Computed values

## Ca2HfTiAs4 (space group P2/m)
DFT (r2SCAN) results
Im ε_inter at ħω = 0.5 eV: 4.8
Im ε_inter at ħω = 0.75 eV: 8.0
Im ε_inter at ħω = 1 eV: 19
Im ε_inter at ħω = 1.25 eV: 21
Im ε_inter at ħω = 1.5 eV: 18
Im ε_inter at ħω = 2 eV: 9.3

## SbSe2 (space group P-3m1)
r2SCAN+rVV10 results
theoretical band gap with SOC: 0.00 eV

## Au2SnBi (space group Pmmn)
r2SCAN+rVV10 results
principal EFG component Vzz at the Sn site: 3.11 ×10²¹ V/m²
Sn-site field-gradient asymmetry parameter: 0.24
principal EFG component Vzz at the Bi site: 7.80 ×10²¹ V/m²
Bi-site field-gradient asymmetry parameter: 0.93
abs(CQ) for Bi: 79.6 MHz
position of the highest-frequency peak in the bismuth NQR spectrum: 12.3 MHz

## Co3Mn3V2O16 (space group P1)
r2SCAN+U results
net magnetization: 0.4 μB/atom

## AgBi (space group P21/m)
r2SCAN+rVV10 results
formation enthalpy: 0.1 eV per atom

## Tl2AgBiF6 (space group C2/m)
DFT (r2SCAN) results
average atomic basin volume of thallium from Bader analysis: 29.5 Å³
average atomic basin volume of silver from Bader analysis: 19.3 Å³
average atomic basin volume of bismuth from Bader analysis: 17.1 Å³
average atomic basin volume of fluorine from Bader analysis: 15.5 Å³

## CaTi2Ir3 (space group P4/mmm)
DFT (r2SCAN) results
worst-axis resistivity scaling figure of merit ρ0 × λ: 25.4 ×10⁻¹⁶ Ω m²

## LaHBr2 (space group P63/mmc)
r2SCAN+rVV10 results
energy separation between the two highest valence bands: 0.00 eV

## Sc4SbSe2S (space group P2/m)
DFT (r2SCAN) results
remark: metallic, and in good metals electrons carry most of the heat
bulk-to-shear modulus ratio: 1.70
longitudinal wave speed cL: 5.57 km s⁻¹
shear-wave speed cs: 3.20 km s⁻¹
mean sound speed: 3.55 km s⁻¹
TD: 383 K
amorphous limit of the lattice thermal conductivity: 0.87 W/m·K

## bismuth chromite (BiCrO3) (space group R-3c)
r2SCAN+U results
Bi 6s electron count per atom (filled states): 1.8
DOS-weighted average of E − E_VBM over occupied Bi 6s states: -9.19 eV
Bi 6p electron count per atom (filled states): 1.3
DOS-weighted average of E − E_VBM over occupied Bi 6p states: -4.54 eV
Cr 3d electron count per atom (filled states): 4.1
DOS-weighted average of E − E_VBM over occupied Cr 3d states: -2.48 eV

## VRu2Ir (space group P1)
DFT (r2SCAN) results
CIE L*: 86
CIE 1976 a* coordinate: -1
colour coordinate b*: -2
CIELAB chroma C*: 2

## CrV2O6 (space group P-1)
r2SCAN+U results
effective mass of electrons: 5.30 m_e

## La5InS8 (space group I-4)
DFT (r2SCAN) results
minimum La–S interatomic distance: 2.89 Å
minimum In–S interatomic distance: 3.08 Å

## Tl2PbPuSe4 (space group P2/m)
r2SCAN+rVV10 results
magnitude of ms(Pu) with SOC: 4.12 μ_B

## BaY4Si5O17 (space group P21/m)
DFT (r2SCAN) results
elastic constant C44: 44.2 GPa
elastic constant C55: 62.3 GPa
elastic constant C66: 63.3 GPa
elastic constant C15: 10.5 GPa
elastic constant C25: 19.1 GPa
elastic constant C35: -16.8 GPa

## MgTiAg2 (space group Fm-3m)
DFT (r2SCAN) results
N_3d(EF) of Ti in states/(eV·Ti atom): 1.54
N_4d(EF) of Ag in states/(eV·Ag atom): 0.063

## MoFe5 (space group F-43m)
DFT (r2SCAN) results
real part ε1 of the complex permittivity for 633 nm light: -1.5
ε2 at 633 nm: 32

## SrSnSe3 (space group P21/c), 119Sn nuclear gamma resonance (NGR) spectrum
r2SCAN+rVV10 results
tin isomer shift referenced to SnO2 or CaSnO3: 1.55 mm/s
Mössbauer quadrupole splitting of tin: 0.65 mm/s
principal EFG component Vzz at the Sn site: -7.67 ×10²¹ V/m²
Sn-site field-gradient asymmetry parameter: 0.34

## LaRuAsN (space group P4/nmm)
DFT (r2SCAN) results
T_vis of a 10 nm film: 41 %
energy width ΔE of the hyperbolic window: 0.06 eV
mean interband ε″ (800–2500 nm): 1.2

## SrPd2B2C (space group I4/mmm)
DFT (r2SCAN) results
Im ε_inter at ħω = 3 eV: 15
Im ε_inter at ħω = 5 eV: 4.5

## Pd7Cu2Ag3 (space group Fmmm)
DFT (r2SCAN) results
minimum Cu–Ag interatomic distance: 2.72 Å
minimum Pd–Pd interatomic distance: 2.72 Å
minimum Pd–Ag interatomic distance: 2.75 Å

## SrYCuSe3 (space group Cmcm)
DFT (r2SCAN) results
Y 4d electron count per atom (filled states): 1.9
Cu 3d electron count per atom (filled states): 9.8
DOS-weighted average of E − E_VBM over occupied Cu 3d states: -1.86 eV
Se 4p electron count per atom (filled states): 5.0
DOS-weighted average of E − E_VBM over occupied Se 4p states: -2.78 eV

## LiAlOS (space group Pmc21)
DFT (r2SCAN) results
formation enthalpy: -2.2 eV per atom

## HfGe2 (space group Fddd)
DFT (r2SCAN) results
principal EFG component Vzz at the Hf site: -7.99 ×10²¹ V/m²
Hf-site field-gradient asymmetry parameter: 0.38
abs(CQ) for Hf: 651 MHz
position of the highest-frequency peak in the hafnium NQR spectrum: 137 MHz
principal EFG component Vzz at the Ge site: -12.0 ×10²¹ V/m²
Ge-site field-gradient asymmetry parameter: 0.39